Within an optimally tuned hybrid (PBE-based, with a spin-orbit correction), ScHf3N5 in Cm is found to have a calculated excess of the least direct gap over the band gap, by the optimally tuned hybrid of 0.44 eV.

MgSO4 in I41/amd was studied in an optimally tuned hybrid (PBE-based), where its calculated excess of the least direct gap over the band gap, by the optimally tuned hybrid equals 0.00 eV, its tuned share of exact exchange at short range equals 36.5 % and its spread of the Wannier function that it's tuned on equals 1.61 Å².

Ag2S in Cmcm was studied in an optimally tuned hybrid (PBE-based, with a spin-orbit correction), where its calculated excess of the least direct gap over the band gap, by the optimally tuned hybrid equals 0.38 eV.

Within an optimally tuned hybrid (PBE-based, with a spin-orbit correction), anticotunnite Rb2S is found to have a calculated excess of the least direct gap over the band gap, by the optimally tuned hybrid of 0.00 eV.

Sr2RhH5 in P4/nmm was studied in an optimally tuned hybrid (PBE-based, with a spin-orbit correction), where its calculated excess of the least direct gap over the band gap, by the optimally tuned hybrid equals 0.00 eV.

Within an optimally tuned hybrid (PBE-based, with a spin-orbit correction), SrHgO2 in R-3m is found to have a calculated excess of the least direct gap over the band gap, by the optimally tuned hybrid of 0.21 eV.

Within an optimally tuned hybrid (PBE-based, with a spin-orbit correction), demicheleite-(I) (BiSI) is found to have a calculated excess of the least direct gap over the band gap, by the optimally tuned hybrid of 0.03 eV.

Within an optimally tuned hybrid (PBE-based, from PBEsol's permittivity), RbPrO2 in Cmcm (permittivity: PBEsol) (remark: 4f levels left out) is found to have a calculated excess of the least direct gap over the band gap, by the optimally tuned hybrid of 0.07 eV, a tuned share of exact exchange at short range of 24.8 % and a spread of the Wannier function that it's tuned on of 1.45 Å².

Within an optimally tuned hybrid (PBE-based), KNaAl2S4 in P21 is found to have a calculated excess of the least direct gap over the band gap, by the optimally tuned hybrid of 0.00 eV, a tuned share of exact exchange at short range of 38.2 % and a spread of the Wannier function that it's tuned on of 1.98 Å².

Within an optimally tuned hybrid (PBE-based, with a spin-orbit correction), KTl2AlF6 in Fm-3m is found to have a calculated excess of the least direct gap over the band gap, by the optimally tuned hybrid of 0.00 eV.

CaAl2S4 in I-4 was studied in an optimally tuned hybrid (PBE-based), where its calculated excess of the least direct gap over the band gap, by the optimally tuned hybrid equals 0.00 eV, its tuned share of exact exchange at short range equals 36.4 % and its spread of the Wannier function that it's tuned on equals 1.96 Å².

Cs2BiIO6 in Fm-3m was studied in an optimally tuned hybrid (PBE-based, with a spin-orbit correction), where its calculated excess of the least direct gap over the band gap, by the optimally tuned hybrid equals 0.31 eV.

TlCaBr3 in Cmcm was studied in an optimally tuned hybrid (PBE-based, with a spin-orbit correction), where its calculated excess of the least direct gap over the band gap, by the optimally tuned hybrid equals 0.17 eV.

PbO in P4/nmm was studied in an optimally tuned hybrid (PBE-based, with a spin-orbit correction), where its calculated excess of the least direct gap over the band gap, by the optimally tuned hybrid equals 0.60 eV.

Within an optimally tuned hybrid (PBE-based, with a spin-orbit correction), YSiF7 in P21 is found to have a calculated excess of the least direct gap over the band gap, by the optimally tuned hybrid of 0.00 eV.

Within an optimally tuned hybrid (PBE-based), β-CaB4O7 is found to have a calculated excess of the least direct gap over the band gap, by the optimally tuned hybrid of 0.34 eV, a tuned share of exact exchange at short range of 36.0 % and a spread of the Wannier function that it's tuned on of 0.82 Å².